{"formula": "a-InGaZnO (In:Ga:Zn = 2:3:1)", "case": "O atom (bonded to 1 In, 1 Ga and 1 Zn; 2.86 Å from the defect) at an O vacancy holding one H (charge +1; as H on metal; the missing O was bonded to 1 In, 1 Ga and 2 Zn; nearest metals Zn at 1.9 Å, Zn at 2.0 Å, Ga at 2.1 Å, In at 2.4 Å and In at 3.3 Å)", "xc": "r2SCAN meta-GGA", "remark": "such values missed their lab check; a learned potential made the glass", "NQCC C_Q for ¹⁷O [MHz]": 4.50, "ηQ": 0.34}
{"formula": "a-Ga-Zn-O (cation ratio Ga:Zn = 1:1)", "case": "O atom (bonded to 2 Ga and 1 Zn; 2.64 Å from the defect) at interstitial H (charge +1; as a hydroxyl; nearest metals Zn at 2.4 Å, Ga at 2.4 Å, Zn at 2.4 Å, Ga at 2.6 Å and Zn at 3.0 Å)", "xc": "LAK on r²SCAN geometries", "remark": "such values missed their lab check; a learned potential made the glass", "NQCC C_Q for ¹⁷O [MHz]": 4.72}
{"formula": "amorphous In-Ga oxide (In:Ga = 1:2)", "case": "O atom (bonded to 2 In and 2 Ga; 2.89 Å from the defect) at an O vacancy (charge 0; the missing O was bonded to 2 Ga; nearest metals Ga at 1.6 Å, Ga at 1.7 Å, Ga at 2.6 Å, In at 3.3 Å and In at 3.5 Å)", "xc": "r2SCAN meta-GGA", "remark": "such values missed their lab check; a learned potential made the glass", "NQCC C_Q for ¹⁷O [MHz]": -3.01, "ηQ": 0.78}
{"formula": "amorphous In-Ga-Zn oxide (In:Ga:Zn = 3:2:1)", "case": "O atom (bonded to 3 In; to 4 In without the defect; 3.53 Å from the defect) at interstitial H (charge -1; as a hydroxyl; nearest metals In at 2.6 Å, Ga at 2.6 Å, In at 2.6 Å, In at 2.6 Å and Ga at 2.9 Å)", "xc": "r2SCAN meta-GGA", "remark": "such values missed their lab check; a learned potential made the glass; it may ionize in a larger cell; metals trap two of the electrons, and in HSE06 such forms are almost never as stable as charge +1", "NQCC C_Q for ¹⁷O [MHz]": 2.22, "ηQ": 0.47}
{"formula": "a-Ga-Zn-O (cation ratio Ga:Zn = 1:5)", "case": "O atom (bonded to 1 Ga and 3 Zn; 2.97 Å from the defect) at an O vacancy holding two H (charge +2; as one H on metal and a hydroxyl; the missing O was bonded to 1 Ga and 3 Zn; nearest metals Ga at 1.8 Å, Zn at 1.9 Å, Zn at 2.5 Å, Ga at 3.2 Å and Zn at 3.2 Å)", "xc": "r2SCAN meta-GGA", "remark": "such values missed their lab check; a learned potential made the glass", "NQCC C_Q for ¹⁷O [MHz]": 3.80, "ηQ": 0.24}
{"formula": "amorphous Ga-Zn oxide (Ga:Zn = 1:2)", "case": "O atom (bonded to 2 Ga and 2 Zn; 3.52 Å from the defect) at interstitial H (charge -1; as a hydroxyl; nearest metals Zn at 2.5 Å, Ga at 2.5 Å, Zn at 2.6 Å, Zn at 2.7 Å and Zn at 3.0 Å)", "xc": "LAK on r²SCAN geometries", "remark": "such values missed their lab check; a learned potential made the glass; metals trap two of the electrons, and in HSE06 such forms are almost never as stable as charge +1; includes a lasting rearrangement of the glass", "NQCC C_Q for ¹⁷O [MHz]": -2.84}
{"formula": "a-InGaZnO (In:Ga:Zn = 1:4:1)", "case": "O atom (of a hydroxyl; neighbours Ga at 1.83 Å (which has 4 O), Zn at 2.01 Å (5 O); H at 1.008 Å; 1.01 Å from the defect) at interstitial H (charge +1; as a hydroxyl; nearest metals Ga at 2.3 Å, Ga at 2.4 Å, Zn at 2.5 Å, Zn at 2.6 Å and Ga at 3.1 Å)", "xc": "LAK on r²SCAN geometries", "remark": "such values missed their lab check; a learned potential made the glass", "NQCC C_Q for ¹⁷O [MHz]": 5.23, "ηQ": 0.60}
{"formula": "a-InGaZnO (In:Ga:Zn = 1:3:6)", "case": "O atom (bonded to 1 In and 2 Zn; 3.17 Å from the defect) at interstitial H (charge -1; as a hydroxyl; nearest metals Zn at 2.6 Å, Zn at 2.7 Å, Zn at 2.9 Å, Ga at 3.0 Å and In at 3.2 Å)", "xc": "r2SCAN meta-GGA", "remark": "such values missed their lab check; a learned potential made the glass; it may ionize in a larger cell; metals trap two of the electrons, and in HSE06 such forms are almost never as stable as charge +1", "NQCC C_Q for ¹⁷O [MHz]": 4.62, "ηQ": 0.40}
{"formula": "a-InGaZnO (In:Ga:Zn = 3:1:1)", "case": "O atom (bonded to 2 In and 1 Ga at 1.82 to 2.12 Å), non-defective cell, melt-quench realization 7", "xc": "r2SCAN meta-GGA", "remark": "such values missed their lab check; a learned potential made the glass", "NQCC C_Q for ¹⁷O [MHz]": 5.37, "ηQ": 0.42}
{"formula": "a-InGaZnO (In:Ga:Zn = 1:2:1)", "case": "O atom (bonded to 2 In and 2 Zn; 2.60 Å from the defect) at an O vacancy (charge 0; the missing O was bonded to 1 In and 2 Ga; nearest metals Ga at 1.5 Å, Ga at 1.8 Å, In at 2.9 Å, In at 2.9 Å and Zn at 3.2 Å)", "xc": "LAK on r²SCAN geometries", "remark": "such values missed their lab check; a learned potential made the glass", "NQCC C_Q for ¹⁷O [MHz]": 2.44}
{"formula": "a-Ga-Zn-O (cation ratio Ga:Zn = 2:1)", "case": "O atom (bonded to 2 Ga and 1 Zn; 2.93 Å from the defect) at interstitial H (charge -1; as H on metal; nearest metals Zn at 1.7 Å, Zn at 1.7 Å, Ga at 2.5 Å, Ga at 3.1 Å and Ga at 3.3 Å)", "xc": "HSE06 on r²SCAN geometries", "remark": "such values missed their lab check; a learned potential made the glass; usually not the lowest form at this charge; includes a lasting rearrangement of the glass", "NQCC C_Q for ¹⁷O [MHz]": 5.57}
{"formula": "amorphous In-Ga oxide (In:Ga = 1:5)", "case": "O atom (bonded to 2 In and 2 Ga; 2.40 Å from the defect) at an O vacancy holding one H (charge +1; as H on metal; the missing O was bonded to 4 Ga; nearest metals Ga at 1.9 Å, Ga at 2.2 Å, Ga at 2.3 Å, Ga at 2.5 Å and Ga at 3.3 Å)", "xc": "r2SCAN meta-GGA", "remark": "such values missed their lab check; a learned potential made the glass", "NQCC C_Q for ¹⁷O [MHz]": -3.85, "ηQ": 0.82}
{"formula": "a-In-Ga-O (cation ratio In:Ga = 2:1)", "case": "O atom (bonded to 3 In; 2.80 Å from the defect) at an O vacancy holding one H (charge +1; as H on metal; the missing O was bonded to 2 In and 1 Ga; nearest metals In at 1.9 Å, Ga at 2.0 Å, In at 2.5 Å, In at 3.4 Å and In at 3.4 Å)", "xc": "LAK on r²SCAN geometries", "remark": "such values missed their lab check; a learned potential made the glass", "NQCC C_Q for ¹⁷O [MHz]": 4.59}
{"formula": "a-InGaZnO (In:Ga:Zn = 2:1:3)", "case": "O atom (bonded to 1 Ga and 3 Zn; 3.51 Å from the defect) at interstitial H (charge -1; as H on metal; nearest metals Zn at 1.5 Å, Zn at 1.8 Å, Zn at 1.9 Å, Zn at 2.9 Å and Zn at 3.4 Å)", "xc": "r2SCAN meta-GGA", "remark": "such values missed their lab check; a learned potential made the glass; usually not the lowest form at this charge; includes a lasting rearrangement of the glass", "NQCC C_Q for ¹⁷O [MHz]": -2.61, "ηQ": 0.26}
{"formula": "amorphous In-Ga oxide (In:Ga = 3:1)", "case": "O atom (bonded to 3 In and 1 Ga; 3.74 Å from the defect) at interstitial H (charge -1; as a hydroxyl; nearest metals In at 2.6 Å, In at 2.6 Å, In at 3.0 Å, In at 3.0 Å and Ga at 3.2 Å)", "xc": "r2SCAN meta-GGA", "remark": "such values missed their lab check; a learned potential made the glass; it may ionize in a larger cell; metals trap two of the electrons, and in HSE06 such forms are almost never as stable as charge +1; includes a lasting rearrangement of the glass", "NQCC C_Q for ¹⁷O [MHz]": -2.74, "ηQ": 0.70}
{"formula": "a-In-Zn-O (cation ratio In:Zn = 5:1)", "case": "O atom (of a hydroxyl; neighbours Zn at 1.91 Å (which has 5 O), In at 2.10 Å (5 O); H at 1.005 Å; 1.0 Å from the defect) at interstitial H (charge -1; as a hydroxyl; nearest metals Zn at 2.3 Å, Zn at 2.6 Å, In at 2.7 Å, In at 2.7 Å and In at 3.0 Å)", "xc": "HSE06 on r²SCAN geometries", "remark": "such values missed their lab check; a learned potential made the glass; it may ionize in a larger cell; metals trap two of the electrons, and in HSE06 such forms are almost never as stable as charge +1; includes a lasting rearrangement of the glass; the sign means little, as η is near 1", "NQCC C_Q for ¹⁷O [MHz]": -4.83, "ηQ": 0.91}
{"formula": "a-In-Zn-O (cation ratio In:Zn = 1:1)", "case": "O atom (neighbours In at 2.02 Å (which has 5 O), In at 2.05 Å (5 O), Zn at 2.09 Å (5 O), Zn at 2.33 Å (5 O); 2.54 Å from the defect) at an O vacancy (charge +2; the missing O was bonded to 3 In and 1 Zn; nearest metals Zn at 1.8 Å, In at 2.5 Å, In at 2.7 Å, In at 2.7 Å and Zn at 3.0 Å)", "xc": "HSE06 on r²SCAN geometries", "remark": "such values missed their lab check; a learned potential made the glass; includes a lasting rearrangement of the glass", "NQCC C_Q for ¹⁷O [MHz]": 3.07, "ηQ": 0.59}
{"formula": "a-In-Zn-O (cation ratio In:Zn = 1:3)", "case": "O atom (bonded to 1 In and 3 Zn; to 1 In and 4 Zn without the defect; 3.06 Å from the defect) at an O vacancy holding two H (charge +2; as one H on metal and a hydroxyl; the missing O was bonded to 1 In and 3 Zn; nearest metals In at 1.9 Å, Zn at 2.2 Å, Zn at 2.2 Å, Zn at 2.3 Å and In at 3.3 Å)", "xc": "HSE06 on r²SCAN geometries", "remark": "such values missed their lab check; a learned potential made the glass", "NQCC C_Q for ¹⁷O [MHz]": 3.05}
{"formula": "amorphous In-Ga oxide (In:Ga = 1:1)", "case": "O atom (bonded to 1 In and 2 Ga; 3.68 Å from the defect) at an O vacancy (charge 0; the missing O was bonded to 3 In and 1 Ga; nearest metals Ga at 1.6 Å, In at 2.1 Å, In at 2.3 Å, In at 2.6 Å and In at 3.2 Å)", "xc": "r2SCAN meta-GGA", "remark": "such values missed their lab check; a learned potential made the glass", "NQCC C_Q for ¹⁷O [MHz]": 5.66, "ηQ": 0.29}
{"formula": "a-InGaZnO (In:Ga:Zn = 5:1:6)", "case": "O atom (bonded to 3 In and 1 Zn; 3.80 Å from the defect) at interstitial H (charge +1; as a hydroxyl; nearest metals In at 2.4 Å, Zn at 2.5 Å, In at 2.6 Å, In at 2.7 Å and In at 3.0 Å)", "xc": "r2SCAN meta-GGA", "remark": "such values missed their lab check; a learned potential made the glass", "NQCC C_Q for ¹⁷O [MHz]": 3.21, "ηQ": 0.21}
{"formula": "a-In-Zn-O (cation ratio In:Zn = 1:5)", "case": "O atom (bonded to 4 Zn at 1.93 to 2.05 Å), non-defective cell, melt-quench realization 6", "xc": "r2SCAN meta-GGA", "remark": "such values missed their lab check; a learned potential made the glass", "NQCC C_Q for ¹⁷O [MHz]": 2.48, "ηQ": 0.16}
{"formula": "amorphous In-Zn oxide (In:Zn = 2:1)", "case": "O atom (bonded to 2 In and 1 Zn; 3.56 Å from the defect) at interstitial H (charge +1; as a hydroxyl; nearest metals In at 2.5 Å, In at 2.6 Å, Zn at 2.7 Å, In at 2.8 Å and Zn at 2.9 Å)", "xc": "LAK on r²SCAN geometries", "remark": "such values missed their lab check; a learned potential made the glass", "NQCC C_Q for ¹⁷O [MHz]": 3.35}
{"formula": "a-InGaZnO (In:Ga:Zn = 2:1:1)", "case": "O atom (bonded to 1 In, 1 Ga and 1 Zn; 3.44 Å from the defect) at interstitial H (charge +1; as a hydroxyl; nearest metals Zn at 2.6 Å, In at 2.7 Å, In at 3.0 Å, In at 3.0 Å and In at 3.0 Å)", "xc": "HSE06 on r²SCAN geometries", "remark": "such values missed their lab check; a learned potential made the glass; includes a lasting rearrangement of the glass", "NQCC C_Q for ¹⁷O [MHz]": 5.85}
{"formula": "a-InGaZnO (In:Ga:Zn = 4:1:1)", "case": "O atom (bonded to 2 In and 1 Zn; 3.07 Å from the defect) at an O vacancy with one H 3.7 Å away (charge -1; as H on metal; the missing O was bonded to 4 In; the metals nearest to the vacant site are Ga at 1.7 Å, In at 1.7 Å, In at 1.8 Å, In at 3.2 Å and Zn at 3.6 Å)", "xc": "HSE06 on r²SCAN geometries", "remark": "such values missed their lab check; a learned potential made the glass; it may ionize in a larger cell; metals trap two of the electrons, and in HSE06 such forms are almost never as stable as charge +1", "NQCC C_Q for ¹⁷O [MHz]": 5.03}